1. H/Ni(100) with 8.3 H atoms nm⁻² adsorbed on the originally clean surface, 0.96 nm² cell: r2SCAN+rVV10 (remark: from a provisional projection) mean H-Ni ICOHP (added H bonded to 4 Ni) -1.15 eV, mean H-Ni bond order ICOBI (added H bonded to 4 Ni) 0.16